First-principles data

Calculations on K4Sn4As2SbP (Cm) (on the lattice of K4Pb4As2SbP) with r2SCAN yield an electron effective mass of 0.45 m_e.